{"formula": "HfTi2VO8", "sg": "P-4m2", "case": "+3.6% biaxial strain in the (001) plane", "xc": "vdW-DF2", "magnetic moment per atom [μB/atom]": 0.08}
{"formula": "V2WMoS8", "sg": "P-6m2", "case": "-1.5% biaxial strain in the (0001) plane", "xc": "DFT-LDA", "magnetic moment per atom [μB/atom]": 0.00}
{"formula": "Fe3Pd2", "sg": "No. 123", "xc": "GGA-PBE", "magnetic moment per atom [μB/atom]": 1.83}
{"formula": "Fe6PtNi", "sg": "No. 123", "case": "(001) biaxial strain, ε = -1%", "xc": "GGA-PBEsol", "magnetic moment per atom [μB/atom]": 2.10}
{"formula": "MnHg", "sg": "No. 221", "case": "in the MnZn lattice", "xc": "GGA-PBEsol", "magnetic moment per atom [μB/atom]": 1.31}
{"formula": "beta-MnO2", "case": "(001) biaxial strain, ε = -1.2%", "xc": "GGA-PBEsol", "magnetic moment per atom [μB/atom]": 0.00}
{"formula": "V2S2SeTe", "sg": "No. 156", "case": "in the Mo2S2SeTe lattice", "xc": "r²SCAN", "magnetic moment per atom [μB/atom]": 0.32}
{"formula": "beta-Mn2V2O7", "sg": "C2/m", "case": "+2.4% uniaxial strain along [010]", "xc": "vdW-DF", "magnetic moment per atom [μB/atom]": 0.91}
{"formula": "Cs2Ni2Cl3I3", "sg": "Cm", "case": "spins ferromagnetic", "xc": "HSE03", "magnetic moment per atom [μB/atom]": 0.40}
{"formula": "low-temperature 2H-BaMnO3", "case": "under uniaxial strain of +1% in the [0001] direction, other dimensions fixed", "xc": "GGA-PBEsol", "magnetic moment per atom [μB/atom]": 0.60}
{"formula": "stannite Cu2MnSnSe4", "sg": "No. 121", "xc": "optB86b-vdW", "magnetic moment per atom [μB/atom]": 0.59}
{"formula": "Cr2S3", "sg": "No. 148", "case": "under uniaxial strain of +2.4% in the [0001] direction, other dimensions fixed", "xc": "DFT-LDA", "magnetic moment per atom [μB/atom]": 0.00}
{"formula": "EuAg5", "sg": "No. 191", "xc": "GGA-PBE", "magnetic moment per atom [μB/atom]": 1.19}
{"formula": "TiTaO4", "sg": "No. 36", "case": "under 5 GPa pressure", "xc": "GGA-PBEsol", "magnetic moment per atom [μB/atom]": 0.17}
{"formula": "In2V2O3S3", "sg": "No. 5", "case": "(001) biaxial strain, ε = +1.6%", "xc": "vdW-DF-C09", "magnetic moment per atom [μB/atom]": 0.38}
{"formula": "MgAgNiF6", "sg": "No. 163", "xc": "r²SCAN", "magnetic moment per atom [μB/atom]": 0.33}
{"formula": "HfNi12Ga3", "sg": "No. 123", "xc": "r²SCAN", "magnetic moment per atom [μB/atom]": 0.16}
{"formula": "Hf3VS8", "sg": "No. 10", "xc": "r2SCAN+rVV10", "magnetic moment per atom [μB/atom]": 0.08}
{"formula": "TiVTe4", "case": "sheet", "xc": "GGA-PBE", "magnetic moment per atom [μB/atom]": 0.21}
{"formula": "Mg4Fe6O13", "sg": "No. 42", "xc": "PBE+U", "magnetic moment per atom [μB/atom]": 0.00}
{"formula": "Sr5Cr2BiO10", "sg": "I4/mmm", "xc": "r²SCAN", "magnetic moment per atom [μB/atom]": 0.00}
{"formula": "fcc Fe", "sg": "No. 225", "xc": "GGA-PBEsol", "remark": "not the ground state", "magnetic moment per atom [μB/atom]": 0.91, "observed": "Fe (fcc, Fm-3m): saturation moment per atom = 2.5 μB (film, metastable fcc, epitaxial, high-spin, lattice constant 3.65 A)"}
{"formula": "CaFeH3", "sg": "Pm-3m", "xc": "DFT-LDA", "magnetic moment per atom [μB/atom]": 0.18}
{"formula": "WCrSb2", "sg": "No. 187", "xc": "rSCAN", "remark": "not the ground state; doubtful: it relaxed to a cell whose proportions differ from the given one's by over 8%", "magnetic moment per atom [μB/atom]": 0.99}